DFT results

[r2SCAN] antipolar orthorhombic (Pbca) Hf0.5Zr0.5O2 with Lu on 12.5% of the cation sites and compensating vacancies on 3.12% of the O sites, stress-free, one quasi-random Hf14Zr14Lu4O62 cell (remark: not checked against measurements): shortest edge of the pseudocubic cell = 5.074 Å, middle edge of the pseudocubic cell = 5.121 Å, longest edge of the pseudocubic cell = 5.244 Å
[r2SCAN] tetragonal polymorph of HfO₂ (P42/nmc) with 3.12% of its cation sites taken by Sc and 3.12% by Ta, fully relaxed, single Hf₃₀ScTaO₆₄ SQS (remark: not checked against measurements; the tetragonal cell has distorted in this method): shortest edge of the pseudocubic cell = 5.061 Å, middle edge of the pseudocubic cell = 5.085 Å, longest edge of the pseudocubic cell = 5.196 Å
[r²SCAN+rVV10] ZrO₂ in the tetragonal P42/nmc phase with 6.25% germanium substitution on the cation sublattice, εxx = εyy = +2% referred to the polar phase's (001) plane, this phase's own lowest-energy orientation, one SQS realization, Zr₃₀Ge₂O₆₄ (remark: not checked against measurements; the tetragonal cell is distorted, and is tetragonal only on average): shortest edge of the pseudocubic cell = 5.041 Å, middle edge of the pseudocubic cell = 5.143 Å, longest edge of the pseudocubic cell = 5.402 Å
[PBEsol] non-polar orthorhombic (Pbcn) HfO2 with Y on 3.12% of the cation sites and Ta on 3.12% of the cation sites, stress-free, one quasi-random Hf30YTaO64 cell (remark: not checked against measurements): shortest edge of the pseudocubic cell = 4.912 Å, middle edge of the pseudocubic cell = 5.204 Å, longest edge of the pseudocubic cell = 5.718 Å
[HSE06] tetragonal (P42/nmc) Hf₀.₅Zr₀.₅O₂:Sm with Sm at a cation-site fraction of 6.25% and compensating V_O at an O-site fraction of 1.56%, fully relaxed, single Hf₁₅Zr₁₅Sm₂O₆₃ SQS (remark: not checked against measurements; the tetragonal cell is distorted, and is tetragonal only on average): shortest edge of the pseudocubic cell = 5.107 Å, middle edge of the pseudocubic cell = 5.112 Å, longest edge of the pseudocubic cell = 5.190 Å
[r²SCAN+rVV10] monoclinic (P21/c) HfO2 with Si on 3.12% of the cation sites and Ti on 3.12% of the cation sites, stress-free, one quasi-random Hf30SiTiO64 cell (remark: not checked against measurements): shortest edge of the pseudocubic cell = 5.077 Å, middle edge of the pseudocubic cell = 5.136 Å, longest edge of the pseudocubic cell = 5.287 Å
[HSE06] monoclinic P21/c HfO₂ with 6.25% cation-site Fe doping and 1.56% of O sites vacant for charge compensation, fully relaxed, single Hf₃₀Fe₂O₆₃ SQS (remark: not checked against measurements): shortest edge of the pseudocubic cell = 5.125 Å, middle edge of the pseudocubic cell = 5.153 Å, longest edge of the pseudocubic cell = 5.298 Å
[PBEsol] non-polar orthorhombic (Pbcn) HfO2 with Zr on 75% of the cation sites, with the dopants filling adjacent cation planes in turn, normal to the polar phase's c axis, Zr₂₄Hf₈O₆₄ supercell, cell shape and volume relaxed to zero stress: shortest edge of the pseudocubic cell = 4.966 Å, middle edge of the pseudocubic cell = 5.198 Å, longest edge of the pseudocubic cell = 5.684 Å
[r²SCAN+rVV10] orthorhombic antipolar Hf₀.₅Zr₀.₅O₂ (space group No. 61, Pbca) containing aluminum on 6.25% of its cation sites and charge-balancing oxygen vacancies on 1.56% of its O sites, εxx = εyy = +3% referred to the polar phase's (001) plane, this phase's own lowest-energy orientation, one SQS realization, Hf₁₅Zr₁₅Al₂O₆₃ (remark: not checked against measurements): shortest edge of the pseudocubic cell = 4.877 Å, middle edge of the pseudocubic cell = 5.169 Å, longest edge of the pseudocubic cell = 5.397 Å
[HSE06] monoclinic (P21/c) Hf0.5Zr0.5O2 with Si on 3.12% of the cation sites and uncompensated vacancies on 3.12% of the O sites, stress-free, one quasi-random Zr16Hf15SiO62 cell (remark: not checked against measurements): shortest edge of the pseudocubic cell = 5.147 Å, middle edge of the pseudocubic cell = 5.175 Å, longest edge of the pseudocubic cell = 5.311 Å
[PBEsol] monoclinic (P21/c) Hf0.5Zr0.5O2 with Ce on 12.5% of the cation sites, clamped to the polar phase's (001) plane at 0% biaxial strain, in its own lowest orientation, one quasi-random Hf14Zr14Ce4O64 cell (remark: not checked against measurements): shortest edge of the pseudocubic cell = 5.087 Å, middle edge of the pseudocubic cell = 5.277 Å, longest edge of the pseudocubic cell = 5.325 Å
[PBEsol] P21/c monoclinic ZrO₂ with 12.5% Gd and 6.25% Ce cation-site substitution and 3.12% compensating O-site vacancies, fully relaxed, single Zr₂₆Gd₄Ce₂O₆₂ SQS (remark: not checked against measurements): shortest edge of the pseudocubic cell = 5.219 Å, middle edge of the pseudocubic cell = 5.231 Å, longest edge of the pseudocubic cell = 5.378 Å